{"formula": "NaVO3", "sg": "Amm2", "xc": "r²SCAN+U, of the electrons alone, at long wavelengths", "optical anisotropy Δn": 0.515, "RI": 2.209, "measured": "NaVO3 (β, metamunirite, Pnma): refractive index = 1.78 (at 589 nm, least principal value)"}
{"formula": "orthorhombic V2WO6", "sg": "Pbcn, #60", "xc": "r²SCAN+U with independent particles and r²SCAN+U's gap, where absorption reaches 1 per μm", "remark": "0.40 eV above the gap", "photon energy at α = 1 × 10⁴ cm⁻¹ [eV]": 0.71}
{"formula": "orthorhombic Rb2YF5", "sg": "Pnma, #62", "case": "temperature: 300", "xc": "HSE06 hybrid DFT", "maximum directional lattice thermal conductivity κ_lat at T = 300 K (BTE with HSE06 force constants) [W m-1 K-1]": 1.20, "orientation-averaged phonon thermal conductivity at 300 K excluding phonon-isotope scattering (BTE with the HSE06 hybrid functional) [W m-1 K-1]": 0.84, "proportion of heat-carrying phonon scattering due to 4-phonon interactions at 300 K (Peierls-Boltzmann equation, HSE06 hybrid functional) [%]": 19.0, "phonon mean-free-path at a normalised accumulated thermal conductivity of 0.5 at 300 K (Peierls–Boltzmann equation, HSE06) [nm]": 6.3, "BTE-calculated a-axis lattice thermal conductivity κ_L at T = 300 K at the HSE06 level [W m-1 K-1]": 0.62, "phononic thermal conductivity κ_ph parallel to the crystallographic b axis at 300 K from the BTE at the HSE06 level [W m-1 K-1]": 1.20}
{"formula": "monoclinic NaAgGaAlO4", "sg": "P2/m, #10", "xc": "r²SCAN+rVV10", "splitting between the lowest and next conduction bands at the conduction band minimum [eV]": 1.27, "minimum VB1–VB2 splitting over states near the VBM [eV]": 0.03, "lowest hole effective mass in any crystal direction [m_e]": 1.79, "absolute VBM offset between spin channels [eV]": 0.00, "vertical energy spacing from the valence band edge to the next band below [eV]": 0.05}